{"compound": "clean Ru(0001) surface", "system": "reaction Mn(EtCp)2 → C14H17Mn* + H* (by C-H scission; Mn(EtCp)2 = bis(ethylcyclopentadienyl)manganese), 1.01 nm² cell", "method": "r²SCAN+rVV10", "remark": "this method missed its lab check on barriers; crowded by its periodic images; the adsorbed molecule has a nearly broken bond", "Ea from the adsorbed state [eV]": 0.26}
{"compound": "MoO2Br2-reacted amorphous MoO3 (4.1 OH/nm², molybdenum native-oxide model), i.e. after O-H* + MoO2Br2 → O-MoO2Br* + HBr", "system": "reaction MoO2Br* + H2 → (MoO2Br·H2)* (with its H-H bond parted), 1.46 nm² cell", "method": "r²SCAN+rVV10", "remark": "not checked against measurements; a structure isn't fully relaxed; one patch of a glass that a learned potential made; the path was followed in a higher electronic state; the precursor's own reaction is doubtful", "Ea from the adsorbed state [eV]": 1.75, "apparent barrier (transition state vs. separated reactants) [eV]": 1.68}
{"compound": "amorphous Si2N2O with 1.7 NH2, 3.4 OH and 3.4 NH per nm²", "system": "reaction N-H* + RuCp2 → N-Ru(C5H5)* + CpH (RuCp2 = bis(cyclopentadienyl)ruthenium), 1.18 nm² cell", "method": "rev-vdW-DF2//r²SCAN+rVV10", "remark": "r2SCAN+rVV10 missed its lab check on barriers; its edge-sharing tetrahedra may be unusually reactive; one patch of a glass that a learned potential made; the slab has a lower form", "Ea from the adsorbed state [eV]": 2.29, "apparent barrier (transition state vs. separated reactants) [eV]": 1.61}
{"compound": "clean W(110) surface", "system": "reaction WOCl4 → WOCl4* (between the inhibitors) at a full inhibitor layer of butanethiol (bound by BuSH → C4H9S* + ½ H2; 6.1 per nm²), less one molecule per cell,, 1.48 nm² cell", "method": "r²SCAN+rVV10", "remark": "not checked against measurements; a lower path may exist; its electronic state is in doubt; the adsorbed precursor is ionized, so this holds only at about one per cell; the inhibitors move aside, over an unknown barrier; the reference layer relaxed to a lower form; the top may be a constrained point on the way into the layer", "Ea from the adsorbed state [eV]": 0.35}
{"compound": "amorphous SiO2 with 4.1 OH per nm²", "system": "reaction O-[C3H9Si]* + Mn(iPr-amd)2 → O-Mn(iPr-amd)* + [C3H9Si]iPr-amd (Mn(iPr-amd)2 = bis(N,N'-diisopropylacetamidinato)manganese) at a full inhibitor layer of (dimethylamino)trimethylsilane (bound by SiMe3(NMe2) + H* → SiC3H9* + C2H7N; 2.8 per nm²), less one molecule per cell,, 1.45 nm² cell", "method": "HSE06-D3(BJ)//r²SCAN+rVV10", "remark": "not checked against measurements; a higher saddle may lie on the way; an unconfirmed saddle; crowded by its periodic images; one patch of a glass that a learned potential made; the slab has a lower form", "Ea from the adsorbed state [eV]": 3.16}
{"compound": "a-HfO2 slab with 6.7 surface OH per nm²", "system": "reaction C2F3O2* + H2O → CF3COOH + OH* at a full inhibitor layer of CF3COOH (bound by CF3COOH + OH* → C2O2F3* + H2O; 4.2 per nm²), 1.19 nm² cell", "method": "HSE06-D3(BJ)//r²SCAN+rVV10", "remark": "r2SCAN+rVV10 missed its lab check on layers' densities and losses; a higher saddle may lie on the way; one patch of a glass that a learned potential made", "Ea from the adsorbed state [eV]": 1.67, "apparent barrier (transition state vs. separated reactants) [eV]": 0.54}
{"compound": "Ge(100)-(2×1):H with one H per dimer atom", "system": "reaction Ge-H* + MoO2Cl2 → Ge-(MoO2Cl2·H)*, 1.28 nm² cell", "method": "optB88-vdW//r²SCAN+rVV10", "remark": "r2SCAN+rVV10 missed its lab check on barriers", "Ea from the adsorbed state [eV]": 0.72, "apparent barrier (transition state vs. separated reactants) [eV]": 0.19}
{"compound": "clean Cu(111) surface", "system": "reaction C4H7O2* → C3H7* + CO2 at a full inhibitor layer of butanoic acid (bound by nPrCOOH → C4H7O2* + ½ H2; 6.1 per nm²), 1.48 nm² cell", "method": "r²SCAN+rVV10", "remark": "this method missed its lab check on layers' densities and losses", "barrier height [eV]": 2.80, "energy of reaction to the separated products [eV]": 2.18}
{"compound": "β-Si3N4(0001) with 6.0 OH and 6.0 NH per nm², carrying the product of O-H* + Ru(dmpd)2 → O-Ru(dmpd)* + Hdmpd", "system": "reaction Ru(dmpd)* + H2 → RuH(dmpd)* + H* (with that H on an atom that held the fragment), 1.50 nm² cell", "method": "optB88-vdW//r²SCAN+rVV10", "remark": "not checked against measurements; the precursor's own reaction is doubtful; the slab has a lower form", "Ea from the adsorbed state [eV]": 0.79, "apparent barrier (transition state vs. separated reactants) [eV]": 0.61, "energy of the adsorbed products relative to the separated reactants [eV]": 0.16}
{"compound": "a-Al2O3 slab with 7.2 surface OH per nm²", "system": "reaction Ru(acac)2(CO)2 → Ru(acac)2(CO)* + CO (Ru(acac)2(CO)2 = bis(acetylacetonato)dicarbonylruthenium), 2.22 nm² cell", "method": "ωB97M-V//r²SCAN+rVV10", "remark": "r2SCAN+rVV10 missed its lab check on barriers; a higher saddle may lie on the way; an unconfirmed saddle; one patch of a glass that a learned potential made; the slab has a lower form", "Ea from the adsorbed state [eV]": 1.51, "apparent barrier (transition state vs. separated reactants) [eV]": -0.05}
{"compound": "Si(100)-2×1 fully covered by H–Si–Si–NH2 dimers with the same orientation along the row", "system": "reaction N-H* + RuO4 → N-RuO3(OH)*, 1.18 nm² cell", "method": "r²SCAN+rVV10", "remark": "this method missed its lab check on barriers; a lower, reacted state exists; an electron probably moves on adsorption", "Ea from the adsorbed state [eV]": 1.01}
{"compound": "clean Co(0001) surface", "system": "reaction Hf(OiPr)4 → Hf(OiPr)3* + OiPr* (Hf(OiPr)4 = tetraisopropoxohafnium), 1.47 nm² cell", "method": "r²SCAN+rVV10", "remark": "this method missed its lab check on barriers", "Ea from the adsorbed state [eV]": 0.42, "apparent barrier (transition state vs. separated reactants) [eV]": -2.21}
{"compound": "hydroxylated (0001) surface of hexagonal La2O3 with 10.0 OH groups per nm²", "system": "reaction Ru(EtCp)2 → Ru(EtCp)* + EtCp* (Ru(EtCp)2 = bis(ethylcyclopentadienyl)ruthenium), 1.20 nm² cell", "method": "ωB97M-V//r²SCAN+rVV10", "remark": "r2SCAN+rVV10 missed its lab check on barriers; crowded by its periodic images; the saddle covers only part of the step; the slab has a lower form; the surface has many forms, and lower ones may exist", "Ea from the adsorbed state [eV]": 3.09, "apparent barrier (transition state vs. separated reactants) [eV]": 2.05}
{"compound": "hydroxylated m-ZrO2(-111), bridging OH coverage 4.5 nm⁻²", "system": "reaction Ru(acac)3 → RuC15H21O6* (in which its C bonds to the surface's O; Ru(acac)3 = tris(acetylacetonato)ruthenium), 1.33 nm² cell", "method": "HSE06-D3(BJ)//r²SCAN+rVV10", "remark": "r2SCAN+rVV10 missed its lab check on barriers; a lower, reacted state exists; crowded by its periodic images", "Ea from the adsorbed state [eV]": 0.59}
{"compound": "TiN(111) + 1 ML O (next-layer N sites) + 1/3 ML H (on O)", "system": "reaction O-H* + WCl5 → O-WCl4* + HCl, 0.93 nm² cell", "method": "r²SCAN+rVV10", "remark": "this method missed its lab check on barriers; a lower path may exist; crowded by its periodic images; includes a surface proton's move; other bonds change too; the adsorbed molecule is an ion", "Ea from the adsorbed state [eV]": 1.15}
{"compound": "θ-TaN(0001) with every next-layer N site taken by NH", "system": "reaction N-H* + Hf(NMe2)4 → N-Hf(NMe2)3* + HNMe2 (Hf(NMe2)4 = tetrakis(dimethylamido)hafnium), 0.89 nm² cell", "method": "r²SCAN+rVV10", "remark": "this method missed its lab check on barriers; a structure isn't fully relaxed; crowded by its periodic images; its electronic state is in doubt", "Ea from the adsorbed state [eV]": 0.67}
{"compound": "bare (001) face of TiSi2 in the C54 structure (Strukturbericht notation)", "system": "reaction Hf(NMe2)4 → Hf(NMe2)3* + NMe2* (Hf(NMe2)4 = tetrakis(dimethylamido)hafnium) at a full inhibitor layer of (dimethylamino)trimethylsilane (bound by SiMe3(NMe2) → SiC3H9* + C2H6N*; 1.3 per nm²), less one molecule per cell,, 1.57 nm² cell", "method": "optB88-vdW//r²SCAN+rVV10", "remark": "not checked against measurements; the slab has a lower form", "Ea from the adsorbed state [eV]": 0.62}
{"compound": "amorphous WO3 with 4.1 OH per nm² (a model of tungsten's native oxide), carrying the product of MoO2(acac)2 → MoO2(acac)* + acac*", "system": "reaction MoO2(acac)* + H2 → MoHO2* + Hacac, 1.46 nm² cell", "method": "r²SCAN+rVV10", "remark": "not checked against measurements; one patch of a glass that a learned potential made; the precursor's own reaction is doubtful", "Ea from the adsorbed state [eV]": 1.13, "apparent barrier (transition state vs. separated reactants) [eV]": 1.06, "energy of the adsorbed products relative to the separated reactants [eV]": 0.94}
{"compound": "clean Mo(110) surface", "system": "reaction C5H15N2Si* → CH3* + C4H12N2Si* at a full inhibitor layer of tris(dimethylamino)(methyl)silane (bound by SiMe(NMe2)3 → SiC5H15N2* + C2H6N*; 1.3 per nm²), 1.54 nm² cell", "method": "rev-vdW-DF2//r²SCAN+rVV10", "remark": "r2SCAN+rVV10 missed its lab check on layers' densities and losses; a higher saddle may lie on the way", "barrier height [eV]": 0.82}
{"compound": "clean (100)-oriented TiC surface", "system": "reaction Mo(CO)6 → Mo(CO)5* + CO*, 1.21 nm² cell", "method": "RPBE//r²SCAN+rVV10", "remark": "r2SCAN+rVV10 missed its lab check on barriers; the saddle may be that of another motion", "Ea from the adsorbed state [eV]": 0.35, "apparent barrier (transition state vs. separated reactants) [eV]": 1.25}
{"compound": "amorphous Ta2O5 (4.7 OH per nm²) that has undergone O-H* + MoO2Br2 → O-MoO2Br* + HBr", "system": "reaction MoO2Br* + H2 → MoHOBr(OH)*, 1.27 nm² cell", "method": "HSE06-D3(BJ)//r²SCAN+rVV10", "remark": "not checked against measurements; one patch of a glass that a learned potential made; the precursor's own reaction is doubtful; the reference surface relaxed to a lower form; the slab has a lower form", "Ea from the adsorbed state [eV]": 1.59, "apparent barrier (transition state vs. separated reactants) [eV]": 1.46, "energy of the adsorbed products relative to the separated reactants [eV]": 0.35}
{"compound": "a-TiO2 slab with 4.1 surface OH per nm²", "system": "reaction Ru(acac)2(CO)2 → Ru(acac)(CO)2* + acac* (Ru(acac)2(CO)2 = bis(acetylacetonato)dicarbonylruthenium), 1.46 nm² cell", "method": "rev-vdW-DF2//r²SCAN+rVV10", "remark": "r2SCAN+rVV10 missed its lab check on barriers; a lower, reacted state exists; one patch of a glass that a learned potential made; the saddle may be that of another motion", "Ea from the adsorbed state [eV]": 0.74}
{"compound": "disordered RuO2 layer on Ru(0001), with 3.8 OH per nm² (a model of ruthenium's native oxide), carrying the product of MoCl5 → MoCl4* + Cl*", "system": "reaction MoCl4* + H2 → MoHCl3* + HCl, 1.57 nm² cell", "method": "RPBE//r²SCAN+rVV10", "remark": "not checked against measurements; a lower path may exist; a structure isn't fully relaxed; its electronic state is in doubt; one patch of a glass that a learned potential made; the precursor's own reaction is doubtful", "Ea from the adsorbed state [eV]": 1.19, "apparent barrier (transition state vs. separated reactants) [eV]": 1.22}
{"compound": "Si0.5Ge0.5(100)-(2×1), with one H on each dimer atom", "system": "reaction Ge-H* + Si3H8 → Ge-SiH(SiH3)2* + H2, 1.22 nm² cell", "method": "optB88-vdW//r²SCAN+rVV10", "remark": "r2SCAN+rVV10 missed its lab check on barriers; one random arrangement of the alloy", "Ea from the adsorbed state [eV]": 1.70, "apparent barrier (transition state vs. separated reactants) [eV]": 1.10}